At the PBEsol level, the band of the O-H stretch of OH bonded to Si (one mode per cell) at the reacting site after the step O-H* + HfCl4 → O-HfCl3* + HCl on α-quartz SiO2(10-10) with 7.6 vicinal silanols per nm² (1.3 nm² cell) (remark: such values missed their lab check in r2SCAN+rVV10; the product may have lower forms) shows a harmonic vibrational wavenumber ν̃ of 3695 1/cm.